* Ta2Pt3S2Se8 (C2/m, No. 12), two-dimensional (2D) nanosheet, 1 ML: PET-MAD-S 1.6 (machine-learned potential) (remark: doubtful: it includes the strain energy of another functional's geometry) formation energy -0.59 eV per atom
* ZnWSe4 (Pnc2): HSE06 hybrid DFT (remark: doubtful: it includes the strain energy of another functional's geometry) formation energy -0.18 eV per atom
* PtNiCu3 (Imm2): DFT (PBEsol) formation energy -0.03 eV per atom
* MgGaAlSe2Te2 (P1, No. 1): PET-OMat-S (machine-learned potential) formation energy -0.70 eV per atom
* Bi8S9O3 (P1, No. 1): BLYP+D3(BJ) (remark: doubtful: it includes the strain energy of another functional's geometry) formation energy -0.67 eV per atom
* Zr7ScPb8 (Cm): MS-B86bl (remark: doubtful: it includes the strain energy of another functional's geometry) formation energy -0.22 eV per atom
* Ni2SnTe2 (P63/mmc, No. 194): TM (remark: doubtful: it includes the strain energy of another functional's geometry) formation energy -0.33 eV per atom
* Sn5Se7 (C2/m, No. 12): HSE06 hybrid DFT formation energy -0.38 eV per atom
* Sc4CS3 (I4/mmm, No. 139): SevenNet-l3i5 (machine-learned potential) formation energy -1.63 eV per atom
* W4Mo5 (I4/mmm, No. 139): HSE06 hybrid DFT (remark: doubtful: it includes the strain energy of another functional's geometry) formation energy 0.00 eV per atom
* Sr2PdAuZn2 (Pmc21): optB88-vdW (remark: doubtful: it includes the strain energy of another functional's geometry) formation energy -0.66 eV per atom
* ordered SnTe0.25S1.75 (Fmm2, No. 42): rVV10 formation energy -0.38 eV per atom